ordered ZnSe0.25S0.75 (P-43m) by revPBE (remark: doubtful: it includes the strain energy of another functional's geometry) -> ZnS–ZnSe mixing energy (F-43m endmembers as reference) 8.068 meV atom⁻¹